With r2SCAN, we obtain for rhombohedral GaVMo₃S₈ (R3m, No. 160) a V local moment of 1.16 μB and a Mo local moment of 0.18 μB.